Relaxed structures from a DFT study of Si at the Σ19 (116)[1-10] symmetric tilt grain boundary in bcc W

They can include metastable forms and reference structures, such as a clean host or a free molecule. Learned potentials proposed many of the starting structures, and made any amorphous part.

A periodic cell (SiW99), relaxed in r2SCAN with the first 14 atoms held:
100
Lattice="4.4816 6.9066 0 -4.4816 6.9066 0 0 0 26.3751" pbc="T T T"
W -1.121 4.735 0.912
W -1.121 11.643 0.912
W -3.362 7.052 1.128
W 1.12 7.052 1.128
W -1.121 2.187 1.663
W -1.121 9.094 1.663
W -1.121 4.652 24.527
W -1.121 11.56 24.527
W 1.12 2.424 25.357
W 1.12 9.331 25.357
W 1.12 5.018 25.921
W -1.121 7.213 25.904
W 3.361 7.213 25.904
W 1.12 11.925 25.921
W 1.12 4.361 2.317
W 1.119 11.269 2.317
W -1.121 6.611 2.761
W 3.36 6.61 2.761
W 1.119 1.853 3.244
W 1.12 8.76 3.244
W -1.121 4.015 3.838
W -1.122 10.92 3.841
W -3.361 6.221 4.302
W 1.119 6.221 4.302
W -1.121 8.398 4.825
W 3.36 8.395 4.825
W 1.119 3.668 5.346
W 1.119 10.575 5.346
W -1.122 5.849 5.864
W 3.36 5.847 5.862
W -3.361 8.033 6.364
W 1.118 8.033 6.365
W -1.122 3.308 6.888
W -1.121 10.21 6.909
W -3.362 5.484 7.42
W 1.12 5.483 7.42
W -1.121 7.668 7.918
W 3.36 7.665 7.919
W 1.122 2.954 8.41
W 1.118 9.861 8.41
W -1.121 5.123 8.975
W -1.121 12.023 8.977
W -3.365 7.281 9.46
W 1.121 7.281 9.46
W -1.122 2.611 9.907
W -1.122 9.497 9.986
W 1.12 4.766 10.588
W 1.118 11.672 10.588
W -1.122 6.894 11.039
W 3.36 6.872 11.008
W 1.12 2.215 11.361
W 1.12 9.123 11.361
W -1.12 4.481 12.213
W -1.121 11.364 12.288
W -1.121 1.877 12.736
W -3.35 6.64 12.693
W 1.108 6.641 12.693
Si -1.121 8.819 12.693
W 1.148 2.204 14.039
W 1.092 9.109 14.04
W -1.122 6.81 14.278
W 3.361 6.768 14.308
W 1.121 4.745 14.809
W 1.119 11.652 14.808
W -1.121 9.466 15.402
W -1.121 2.577 15.461
W -3.36 7.229 15.896
W 1.118 7.23 15.896
W -1.121 5.077 16.382
W -1.121 11.969 16.388
W 1.12 2.909 16.965
W 1.119 9.816 16.964
W -1.121 7.612 17.438
W 3.36 7.61 17.438
W -3.361 5.431 17.957
W 1.118 5.431 17.958
W -1.121 3.249 18.483
W -1.122 10.153 18.468
W -3.361 7.975 18.995
W 1.118 7.975 18.995
W -1.121 5.79 19.498
W 3.36 5.788 19.501
W 1.118 3.603 20.024
W 1.12 10.509 20.023
W -1.121 8.328 20.551
W 3.361 8.327 20.551
W -3.362 6.147 21.053
W 1.12 6.147 21.053
W -1.121 3.952 21.547
W -1.121 10.857 21.544
W 1.119 1.777 22.109
W 1.12 8.684 22.11
W -1.122 6.518 22.606
W 3.36 6.517 22.606
W 1.121 4.299 23.055
W 1.119 11.206 23.055
W -1.121 2.128 23.706
W -1.122 9.034 23.707
W -3.362 6.914 24.156
W 1.12 6.914 24.157

A periodic cell (SiW100), relaxed in r2SCAN with the first 14 atoms held:
101
Lattice="4.4816 6.9066 0 -4.4816 6.9066 0 0 0 26.3751" pbc="T T T"
W -1.121 4.735 0.912
W -1.121 11.643 0.912
W -3.362 7.052 1.128
W 1.12 7.052 1.128
W -1.121 2.187 1.663
W -1.121 9.094 1.663
W -1.121 4.652 24.527
W -1.121 11.56 24.527
W 1.12 2.424 25.357
W 1.12 9.331 25.357
W 1.12 5.018 25.921
W -1.121 7.213 25.904
W 3.361 7.213 25.904
W 1.12 11.925 25.921
W 1.119 4.356 2.293
W 1.121 11.265 2.294
W -1.12 6.609 2.737
W 3.362 6.609 2.737
W 1.122 1.851 3.213
W 1.121 8.758 3.213
W -1.12 4.009 3.807
W -1.12 10.916 3.804
W -3.359 6.218 4.259
W 1.121 6.217 4.258
W -1.119 8.389 4.785
W 3.362 8.389 4.784
W 1.121 3.663 5.296
W 1.121 10.569 5.295
W -1.12 5.842 5.809
W 3.363 5.841 5.808
W -3.358 8.027 6.306
W 1.121 8.027 6.307
W -1.119 3.294 6.833
W -1.118 10.206 6.828
W -3.357 5.483 7.328
W 1.12 5.484 7.329
W 3.362 7.647 7.853
W -1.115 7.661 7.861
W 1.121 2.93 8.326
W 1.125 9.839 8.328
W -1.112 5.115 8.888
W -1.118 12.013 8.894
W -3.361 7.264 9.379
W 1.13 7.272 9.392
W -1.132 2.563 9.848
W -1.118 9.509 9.85
W 1.059 4.768 10.38
W 1.196 11.669 10.425
W 3.383 6.807 10.97
W -1.112 6.883 10.972
W 1.081 2.197 11.264
W 1.13 9.113 11.289
W -1.153 4.426 12.197
W -1.129 1.816 12.716
Si 1.834 4.164 12.695
W 1.105 6.64 12.692
W -3.325 6.677 12.693
W -1.147 8.856 12.693
W -0.116 11.309 12.676
W 1.085 2.192 14.13
W 1.12 9.112 14.097
W -1.113 6.831 14.363
W 3.382 6.783 14.408
W 1.044 4.748 15
W 1.194 11.653 14.951
W -1.137 2.546 15.531
W -1.121 9.468 15.528
W -3.355 7.226 15.992
W 1.117 7.236 15.979
W -1.115 5.081 16.493
W -1.121 11.976 16.476
W 1.121 9.805 17.046
W 1.118 2.893 17.053
W -1.117 7.618 17.514
W 3.36 7.606 17.524
W -3.361 5.437 18.043
W 1.117 5.437 18.046
W -1.122 3.246 18.553
W -1.121 10.161 18.553
W -3.362 7.975 19.06
W 1.118 7.976 19.06
W -1.122 5.792 19.568
W 3.361 5.791 19.566
W 1.12 3.603 20.08
W 1.119 10.509 20.08
W -1.121 8.328 20.606
W 3.361 8.327 20.608
W -3.362 6.149 21.105
W 1.121 6.149 21.105
W -1.121 3.951 21.587
W -1.121 10.857 21.589
W 1.12 1.778 22.149
W 1.12 8.684 22.148
W -1.122 6.521 22.642
W 3.36 6.521 22.639
W 1.12 4.295 23.083
W 1.12 11.203 23.082
W -1.121 2.126 23.736
W -1.121 9.033 23.736
W -3.362 6.915 24.179
W 1.12 6.915 24.179

A periodic cell (SiW99), relaxed in r2SCAN with the first 14 atoms held:
100
Lattice="4.4816 6.9066 0 -4.4816 6.9066 0 0 0 26.3751" pbc="T T T"
W -1.121 4.735 0.912
W -1.121 11.643 0.912
W -3.362 7.052 1.128
W 1.12 7.052 1.128
W -1.121 2.187 1.663
W -1.121 9.094 1.663
W -1.121 4.652 24.527
W -1.121 11.56 24.527
W 1.12 2.424 25.357
W 1.12 9.331 25.357
W 1.12 5.018 25.921
W -1.121 7.213 25.904
W 3.361 7.213 25.904
W 1.12 11.925 25.921
W 1.119 4.401 2.324
W 1.12 11.307 2.324
W -1.121 6.65 2.756
W 3.36 6.65 2.756
W 1.12 1.904 3.242
W 1.12 8.81 3.243
W -1.12 4.083 3.841
W -1.122 10.99 3.841
W -3.362 6.297 4.305
W 1.12 6.297 4.305
W -1.121 8.48 4.823
W 3.36 8.481 4.823
W 1.12 3.765 5.355
W 1.12 10.672 5.352
W -1.121 5.957 5.861
W 3.361 5.957 5.861
W -3.362 8.149 6.368
W 1.12 8.147 6.368
W -1.121 3.432 6.892
W -1.121 10.339 6.891
W -3.362 5.624 7.42
W 1.12 5.623 7.42
W -1.122 7.815 7.922
W 3.362 7.815 7.922
W 1.12 3.1 8.441
W 1.12 10.007 8.42
W -1.121 5.291 8.964
W 3.361 5.291 8.964
W -3.362 7.478 9.48
W 1.119 7.471 9.475
W -1.121 2.783 9.942
W -1.121 9.69 9.942
W 1.12 11.869 10.549
W 1.119 4.953 10.552
W -1.123 7.117 11.025
W 3.362 7.116 11.024
W 1.12 9.365 11.422
W 1.12 2.454 11.495
W -1.127 4.668 12.12
W -1.115 11.575 12.12
W 1.12 6.728 12.657
W -3.361 6.751 12.672
W -1.089 2.124 12.856
W -1.154 9.032 12.856
Si 1.12 1.988 14.209
W 1.119 8.883 14.163
W -1.133 6.701 14.252
W 3.373 6.703 14.251
W 1.121 4.572 14.687
W 1.12 11.489 14.754
W -1.121 2.349 15.535
W -1.121 9.254 15.536
W -3.362 7.019 15.896
W 1.12 7.01 15.923
W -1.117 4.902 16.348
W -1.125 11.808 16.347
W 1.12 2.742 16.925
W 1.12 9.675 17.007
W -1.118 7.444 17.459
W 3.358 7.444 17.459
W -3.362 5.287 17.956
W 1.12 5.283 17.955
W -1.12 3.127 18.5
W -1.123 10.034 18.5
W 1.12 7.849 19.002
W -3.361 7.852 19.002
W -1.121 5.672 19.502
W 3.36 5.671 19.502
W 1.12 3.496 20.011
W 1.12 10.407 20.033
W -1.122 8.236 20.555
W 3.363 8.236 20.555
W -3.362 6.062 21.054
W 1.12 6.059 21.055
W -1.12 3.874 21.558
W -1.121 10.781 21.558
W -3.362 8.622 22.109
W 1.12 8.62 22.11
W -1.121 6.466 22.604
W 3.361 6.466 22.603
W 1.12 4.248 23.058
W 1.12 11.156 23.065
W -1.121 2.097 23.714
W -1.12 9.003 23.713
W -3.362 6.891 24.152
W 1.12 6.889 24.152

A periodic cell (SiW100), relaxed in r2SCAN with the first 14 atoms held:
101
Lattice="4.4816 6.9066 0 -4.4816 6.9066 0 0 0 26.3751" pbc="T T T"
W -1.121 4.735 0.912
W -1.121 11.643 0.912
W -3.362 7.052 1.128
W 1.12 7.052 1.128
W -1.121 2.187 1.663
W -1.121 9.094 1.663
W -1.121 4.652 24.527
W -1.121 11.56 24.527
W 1.12 2.424 25.357
W 1.12 9.331 25.357
W 1.12 5.018 25.921
W -1.121 7.213 25.904
W 3.361 7.213 25.904
W 1.12 11.925 25.921
W 1.115 4.385 2.3
W 1.115 11.291 2.299
W -1.127 6.638 2.732
W 3.354 6.638 2.73
W 1.112 1.886 3.213
W 1.113 8.793 3.213
W -1.13 4.06 3.804
W -1.131 10.964 3.804
W -3.372 6.272 4.263
W 1.11 6.272 4.263
W -1.132 8.451 4.778
W 3.349 8.453 4.778
W 1.106 3.733 5.299
W 1.106 10.64 5.299
W -1.137 5.921 5.802
W 3.345 5.924 5.796
W -3.378 8.108 6.305
W 1.104 8.109 6.305
W -1.139 3.39 6.824
W -1.139 10.296 6.822
W -3.38 5.579 7.345
W 1.098 5.58 7.343
W -1.141 7.761 7.85
W 3.341 7.768 7.847
W 1.097 3.051 8.334
W 1.1 9.961 8.336
W 3.336 5.248 8.843
W -1.149 5.235 8.882
W -3.382 7.411 9.389
W 1.094 7.415 9.391
W -1.145 9.609 9.823
W -1.145 2.725 9.852
W 1.061 4.9 10.435
W 1.108 11.806 10.448
W 3.337 7.074 10.921
W -1.141 7.017 10.952
W 1.089 2.357 11.323
W 1.107 9.275 11.325
W -1.207 11.517 11.79
W -1.142 4.601 12.079
W -3.369 6.712 12.635
W 1.105 6.725 12.642
W -1.132 8.922 12.716
W -1.135 2.038 12.757
W 1.126 2.073 14.149
Si -0.978 11.042 14.097
W -1.107 6.711 14.245
W 1.119 9.008 14.157
W 3.38 6.734 14.271
W 1.093 4.643 14.887
W 1.29 11.559 14.955
W -1.098 2.418 15.574
W -1.109 9.212 15.659
W -3.342 7.106 15.984
W 1.141 7.1 15.965
W -1.076 4.96 16.477
W -1.097 11.869 16.513
W 1.127 2.794 17.074
W 1.155 9.699 17.084
W 3.38 7.501 17.522
W -1.099 7.468 17.553
W -3.341 5.334 18.044
W 1.147 5.333 18.038
W -1.1 3.159 18.571
W -1.102 10.059 18.576
W -3.35 7.88 19.071
W 1.143 7.878 19.069
W -1.104 5.702 19.581
W 3.378 5.709 19.572
W 1.137 3.529 20.09
W 1.133 10.435 20.092
W -1.107 8.259 20.614
W 3.374 8.262 20.611
W -3.351 6.087 21.112
W 1.135 6.086 21.111
W -1.11 3.893 21.599
W -1.11 10.8 21.597
W -3.353 8.637 22.152
W 1.13 8.637 22.152
W -1.112 6.483 22.645
W 3.368 6.483 22.64
W 1.126 4.259 23.091
W 1.125 11.166 23.091
W -1.116 2.104 23.742
W -1.115 9.011 23.744
W -3.357 6.899 24.18
W 1.124 6.899 24.18

A periodic cell (SiW100), relaxed in r2SCAN with the first 14 atoms held:
101
Lattice="4.4816 6.9066 0 -4.4816 6.9066 0 0 0 26.3751" pbc="T T T"
W -1.121 4.735 0.912
W -1.121 11.643 0.912
W -3.362 7.052 1.128
W 1.12 7.052 1.128
W -1.121 2.187 1.663
W -1.121 9.094 1.663
W -1.121 4.652 24.527
W -1.121 11.56 24.527
W 1.12 2.424 25.357
W 1.12 9.331 25.357
W 1.12 5.018 25.921
W -1.121 7.213 25.904
W 3.361 7.213 25.904
W 1.12 11.925 25.921
W 1.115 4.345 2.289
W 1.115 11.251 2.29
W -1.129 6.597 2.735
W 3.354 6.598 2.737
W 1.111 1.837 3.214
W 1.111 8.743 3.214
W -1.133 3.99 3.802
W -1.133 10.899 3.8
W -3.376 6.198 4.253
W 1.108 6.198 4.253
W -1.135 8.367 4.776
W 3.346 8.37 4.782
W 1.103 3.64 5.289
W 1.102 10.546 5.291
W -1.14 5.808 5.801
W 3.342 5.816 5.806
W -3.386 7.992 6.3
W 1.106 7.995 6.301
W -1.143 3.271 6.829
W -1.142 10.171 6.807
W -3.389 5.449 7.335
W 1.096 5.453 7.326
W -1.145 7.589 7.821
W 3.337 7.622 7.858
W 1.077 2.902 8.302
W 1.114 9.815 8.318
W -1.165 5.081 8.907
W -1.149 11.986 8.859
W -3.398 7.239 9.407
W 1.108 7.248 9.395
W -1.142 9.342 9.719
W -1.149 2.531 9.85
W 0.987 4.752 10.395
W 1.124 11.654 10.465
W 3.334 6.814 11.021
W -1.144 6.869 10.99
W 1.094 2.23 11.278
W 1.123 9.125 11.295
Si -1.261 11.12 11.326
W -1.126 4.485 12.2
W -1.112 1.909 12.724
W 1.111 6.634 12.73
W -3.337 6.658 12.726
W -1.118 8.87 12.664
W -1.003 11.402 13.645
W 1.149 2.254 14.096
W 1.141 9.142 14.106
W -1.096 6.86 14.341
W 3.395 6.945 14.486
W 1.122 4.798 14.915
W 1.223 11.703 14.939
W -1.091 2.629 15.536
W -1.092 9.487 15.568
W -3.315 7.294 15.991
W 1.133 7.288 15.992
W -1.081 5.127 16.499
W -1.089 12.042 16.544
W 1.146 2.949 17.053
W 1.152 9.854 17.056
W -1.094 7.651 17.531
W 3.387 7.66 17.54
W -3.332 5.471 18.037
W 1.143 5.471 18.036
W -1.096 3.285 18.565
W -1.098 10.19 18.564
W -3.339 8.005 19.067
W 1.142 8.005 19.068
W -1.099 5.823 19.579
W 3.382 5.825 19.586
W 1.138 3.631 20.084
W 1.139 10.537 20.084
W -1.104 8.354 20.617
W 3.378 8.356 20.619
W -3.348 6.171 21.106
W 1.136 6.171 21.106
W -1.108 3.972 21.593
W -1.107 10.877 21.595
W 1.131 1.794 22.153
W 1.132 8.7 22.153
W -1.111 6.534 22.648
W 3.371 6.536 22.647
W 1.128 4.307 23.083
W 1.126 11.214 23.083
W -1.114 2.134 23.743
W -1.115 9.04 23.744
W -3.356 6.919 24.181
W 1.125 6.919 24.181

A periodic cell (SiW99), relaxed in r2SCAN with the first 14 atoms held:
100
Lattice="4.4816 6.9066 0 -4.4816 6.9066 0 0 0 26.3751" pbc="T T T"
W -1.121 4.735 0.912
W -1.121 11.643 0.912
W -3.362 7.052 1.128
W 1.12 7.052 1.128
W -1.121 2.187 1.663
W -1.121 9.094 1.663
W -1.121 4.652 24.527
W -1.121 11.56 24.527
W 1.12 2.424 25.357
W 1.12 9.331 25.357
W 1.12 5.018 25.921
W -1.121 7.213 25.904
W 3.361 7.213 25.904
W 1.12 11.925 25.921
W 1.119 4.357 2.319
W 1.119 11.264 2.314
W -1.122 6.609 2.758
W 3.36 6.609 2.758
W 1.12 1.851 3.242
W 1.12 8.757 3.244
W -1.119 4.01 3.833
W -1.123 10.917 3.833
W -3.362 6.218 4.298
W 1.12 6.218 4.295
W -1.123 8.394 4.819
W 3.363 8.394 4.819
W 1.119 10.571 5.338
W 1.12 3.662 5.361
W -1.122 5.843 5.853
W 3.361 5.843 5.853
W -3.362 8.031 6.356
W 1.12 8.025 6.361
W -1.122 3.305 6.88
W -1.121 10.211 6.88
W -3.361 5.478 7.402
W 1.12 5.476 7.402
W -1.117 7.659 7.906
W 3.357 7.66 7.906
W 1.12 9.856 8.38
W 1.12 2.942 8.469
W -1.114 5.11 8.965
W -1.127 12.016 8.965
W -3.361 7.265 9.433
W 1.12 7.262 9.452
W -1.123 2.597 9.908
W -1.118 9.504 9.909
W 1.119 11.672 10.539
W 1.12 4.788 10.583
W -1.143 6.895 10.982
W 3.383 6.895 10.981
Si 1.12 2.136 11.306
W 1.122 9.142 11.328
W -1.131 4.494 12.201
W -1.109 11.402 12.203
W -1.119 1.89 12.697
W -3.361 6.605 12.712
W 1.12 6.61 12.716
W -1.122 8.798 12.695
W 1.121 2.243 13.974
W 1.119 9.117 14.073
W -1.115 6.808 14.306
W 3.357 6.808 14.307
W 1.121 4.763 14.81
W 1.12 11.661 14.819
W -1.118 2.586 15.456
W -1.126 9.491 15.457
W 1.12 7.238 15.914
W -3.362 7.251 15.889
W -1.123 5.083 16.395
W -1.118 11.989 16.395
W 1.119 2.914 16.952
W 1.12 9.823 16.986
W -1.125 7.62 17.447
W 3.365 7.62 17.447
W -3.362 5.439 17.966
W 1.12 5.439 17.968
W -1.121 3.257 18.489
W -1.122 10.163 18.489
W -3.362 7.982 18.997
W 1.12 7.981 19.002
W -1.121 5.797 19.508
W 3.361 5.797 19.508
W 1.119 3.609 20.024
W 1.12 10.517 20.031
W -1.121 8.334 20.56
W 3.361 8.334 20.559
W -3.362 6.153 21.059
W 1.12 6.152 21.06
W -1.121 3.957 21.551
W -1.121 10.864 21.551
W 1.12 1.782 22.113
W 1.119 8.688 22.114
W -1.122 6.521 22.611
W 3.36 6.522 22.61
W 1.12 4.303 23.056
W 1.119 11.209 23.057
W -1.121 2.13 23.713
W -1.122 9.036 23.713
W -3.362 6.914 24.159
W 1.119 6.915 24.16

A periodic cell (SiW99), relaxed in r2SCAN with the first 14 atoms held:
100
Lattice="4.4816 6.9066 0 -4.4816 6.9066 0 0 0 26.3751" pbc="T T T"
W -1.121 4.735 0.912
W -1.121 11.643 0.912
W -3.362 7.052 1.128
W 1.12 7.052 1.128
W -1.121 2.187 1.663
W -1.121 9.094 1.663
W -1.121 4.652 24.527
W -1.121 11.56 24.527
W 1.12 2.424 25.357
W 1.12 9.331 25.357
W 1.12 5.018 25.921
W -1.121 7.213 25.904
W 3.361 7.213 25.904
W 1.12 11.925 25.921
W 1.119 4.39 2.312
W 1.12 11.297 2.312
W -1.121 6.64 2.748
W 3.36 6.639 2.748
W 1.12 1.891 3.229
W 1.119 8.798 3.228
W -1.122 4.066 3.827
W -1.121 10.973 3.826
W -3.361 6.279 4.284
W 1.119 6.278 4.284
W -1.121 8.459 4.808
W 3.36 8.459 4.806
W 1.12 3.741 5.328
W 1.119 10.648 5.328
W -1.121 5.928 5.841
W 3.361 5.928 5.846
W -3.364 8.119 6.339
W 1.122 8.119 6.339
W -1.121 3.402 6.867
W -1.121 10.306 6.857
W -3.361 5.593 7.376
W 1.118 5.593 7.377
W -1.121 7.775 7.899
W 3.36 7.776 7.89
W 1.116 3.061 8.38
W 1.124 9.967 8.38
W -1.121 5.245 8.94
W 3.361 5.241 8.938
W -3.358 7.423 9.444
W 1.116 7.423 9.445
W -1.121 2.722 9.892
W -1.122 9.634 9.87
W 1.091 4.922 10.482
W 1.148 11.828 10.48
W 3.361 7.044 10.982
W -1.121 7.073 11.023
W 1.109 2.428 11.368
W 1.132 9.335 11.368
Si -1.119 11.55 12.015
W -1.121 4.613 12.127
W -3.382 6.678 12.663
W 1.14 6.678 12.664
W -1.121 2.038 12.78
W -1.121 9.055 12.77
W 1.125 2.004 14.153
W -1.121 6.724 14.243
W 1.116 8.912 14.153
W 3.361 6.703 14.29
W 1.111 4.599 14.804
W 1.131 11.506 14.804
W -1.121 2.414 15.538
W -1.121 9.315 15.556
W -3.358 7.062 15.946
W 1.117 7.062 15.945
W -1.12 4.947 16.386
W -1.121 11.853 16.41
W 1.12 2.789 17.021
W 1.12 9.696 17.021
W -1.121 7.484 17.478
W 3.361 7.484 17.485
W -3.361 5.322 17.988
W 1.12 5.322 17.988
W -1.121 3.152 18.521
W -1.121 10.06 18.531
W -3.362 7.877 19.027
W 1.121 7.877 19.028
W -1.121 5.7 19.529
W 3.361 5.7 19.531
W 1.12 3.523 20.052
W 1.12 10.43 20.052
W -1.121 8.255 20.576
W 3.361 8.255 20.576
W -3.361 6.08 21.076
W 1.119 6.08 21.076
W -1.121 3.891 21.57
W -1.121 10.798 21.574
W 1.119 1.728 22.126
W 1.12 8.635 22.126
W -1.121 6.478 22.619
W 3.36 6.479 22.619
W 1.12 4.259 23.072
W 1.12 11.165 23.072
W -1.121 2.104 23.722
W -1.121 9.01 23.722
W -3.362 6.896 24.163
W 1.12 6.896 24.162

A slab (SiW99), relaxed in r2SCAN with the first 14 atoms held:
100
Lattice="4.4816 6.9066 0 -4.4816 6.9066 0 0 0 38.1" pbc="T T F"
W -1.12 4.645 16.934
W -1.12 11.553 16.934
W 1.121 2.416 17.765
W 1.121 9.322 17.765
W 1.121 5.009 18.332
W -1.12 7.203 18.313
W 3.362 7.202 18.313
W 1.121 11.916 18.332
W -1.12 4.734 19.692
W -1.12 11.641 19.692
W -3.361 7.05 19.906
W 1.121 7.05 19.906
W -1.12 2.185 20.44
W -1.12 9.092 20.44
W 1.121 2 6.497
W 1.121 8.906 6.497
W -1.12 7.114 6.909
W 3.362 7.114 6.909
W 1.121 4.577 7.412
W 1.121 11.483 7.412
W -1.12 2.519 7.84
W -1.12 9.425 7.84
W -3.361 7.198 8.335
W 1.121 7.198 8.335
W -1.12 5.053 8.822
W -1.12 11.959 8.822
W 1.121 2.879 9.389
W 1.121 9.786 9.389
W -1.12 7.6 9.91
W 3.362 7.6 9.91
W -3.361 5.412 10.434
W 1.121 5.412 10.434
W -1.12 3.235 10.912
W -1.12 10.142 10.912
W -3.361 7.95 11.43
W 1.121 7.95 11.43
W -1.12 5.771 11.944
W 3.362 5.771 11.944
W 1.121 3.584 12.451
W 1.121 10.49 12.451
W -1.12 8.314 12.995
W 3.362 8.314 12.995
W -3.361 6.132 13.49
W 1.121 6.132 13.49
W -1.12 3.935 13.97
W -1.12 10.841 13.97
W 1.121 1.764 14.534
W 1.121 8.671 14.534
W -1.12 6.504 15.028
W 3.362 6.504 15.028
W 1.121 4.282 15.475
W 1.121 11.188 15.475
W -1.12 2.115 16.132
W -1.12 9.023 16.132
W -3.36 6.905 16.576
W 1.121 6.904 16.576
W 1.122 4.362 21.089
W 1.121 11.268 21.089
W -1.12 6.616 21.529
W 3.362 6.614 21.526
W 1.12 1.859 22.008
W 1.122 8.765 22.009
W -1.12 4.019 22.602
W -1.12 10.923 22.607
W -3.361 6.229 23.064
W 1.122 6.229 23.064
W -1.12 8.408 23.586
W 3.362 8.406 23.586
W 1.122 3.679 24.111
W 1.121 10.585 24.111
W -1.12 5.863 24.613
W 3.362 5.866 24.606
W -3.361 8.048 25.107
W 1.121 8.048 25.107
W -1.12 3.311 25.643
W -1.12 10.227 25.663
W -3.359 5.502 26.158
W 1.119 5.502 26.158
W -1.12 7.682 26.673
W 3.362 7.675 26.677
W 1.122 2.965 27.183
W 1.12 9.872 27.183
W -1.12 5.146 27.675
W -1.12 12.06 27.673
W -3.364 7.337 28.18
W 1.124 7.337 28.18
W -1.12 2.613 28.697
W -1.12 9.514 28.736
W 1.134 4.79 29.281
W 1.108 11.697 29.281
W -1.12 6.914 29.742
W 3.362 6.958 29.808
W 1.108 2.225 30.277
W 1.135 9.132 30.277
W -1.12 4.29 30.675
W -1.12 11.242 30.664
W -3.298 6.738 31.13
W 1.057 6.738 31.129
Si -1.12 8.81 31.474
W -1.12 1.835 31.601

A slab (SiW100), relaxed in r2SCAN with the first 14 atoms held:
101
Lattice="4.4816 6.9066 0 -4.4816 6.9066 0 0 0 38.1" pbc="T T F"
W -1.12 4.645 16.934
W -1.12 11.553 16.934
W 1.121 2.416 17.765
W 1.121 9.322 17.765
W 1.121 5.009 18.332
W -1.12 7.203 18.313
W 3.362 7.202 18.313
W 1.121 11.916 18.332
W -1.12 4.734 19.692
W -1.12 11.641 19.692
W -3.361 7.05 19.906
W 1.121 7.05 19.906
W -1.12 2.185 20.44
W -1.12 9.092 20.44
W 1.121 1.999 6.497
W 1.121 8.906 6.497
W -1.12 7.115 6.909
W 3.362 7.115 6.909
W 1.121 4.577 7.412
W 1.121 11.483 7.412
W -1.12 2.519 7.839
W -1.12 9.426 7.839
W -3.36 7.198 8.335
W 1.121 7.198 8.335
W -1.12 5.053 8.822
W -1.12 11.959 8.822
W 1.121 2.879 9.388
W 1.121 9.786 9.388
W -1.12 7.6 9.909
W 3.362 7.599 9.909
W -3.36 5.412 10.434
W 1.121 5.412 10.434
W -1.12 3.235 10.912
W -1.12 10.142 10.912
W -3.36 7.949 11.43
W 1.121 7.949 11.43
W -1.12 5.771 11.943
W 3.362 5.771 11.943
W 1.121 3.583 12.45
W 1.121 10.49 12.45
W -1.12 8.314 12.995
W 3.362 8.314 12.995
W -3.36 6.132 13.49
W 1.121 6.132 13.49
W -1.12 3.934 13.97
W -1.12 10.841 13.97
W 1.121 1.764 14.534
W 1.121 8.671 14.534
W -1.12 6.504 15.027
W 3.362 6.504 15.027
W 1.121 4.281 15.475
W 1.121 11.188 15.475
W -1.12 2.115 16.132
W -1.12 9.022 16.132
W -3.36 6.905 16.576
W 1.121 6.904 16.576
W 1.121 4.361 21.093
W 1.121 11.267 21.091
W -1.121 6.615 21.528
W 3.362 6.615 21.528
W 1.121 1.858 22.013
W 1.121 8.763 22.014
W -1.121 4.019 22.603
W -1.119 10.925 22.603
W -3.361 6.229 23.059
W 1.121 6.226 23.065
W -1.12 8.406 23.587
W 3.361 8.406 23.587
W 1.12 3.679 24.116
W 1.121 10.583 24.112
W -1.119 5.864 24.613
W 3.359 5.864 24.613
W -3.361 8.046 25.116
W 1.12 8.049 25.117
W -1.118 3.315 25.641
W -1.123 10.222 25.641
W -3.361 5.5 26.147
W 1.12 5.506 26.167
W -1.121 7.682 26.682
W 3.361 7.682 26.682
W 1.12 2.953 27.196
W 1.12 9.853 27.182
W -1.114 5.147 27.688
W -1.127 12.054 27.688
W -3.361 7.321 28.189
W 1.12 7.34 28.217
W -1.13 2.614 28.694
W -1.112 9.521 28.694
W 1.12 11.68 29.201
W 1.12 4.784 29.257
W -1.122 6.984 29.809
W 3.362 6.984 29.808
W 1.12 2.175 30.272
W 1.12 9.155 30.341
W -1.124 4.419 30.757
W -1.117 11.326 30.757
W -3.362 6.333 31.126
W 1.12 6.545 31.186
W -1.104 1.987 31.62
W -1.139 8.895 31.62
Si 1.12 4.094 31.986
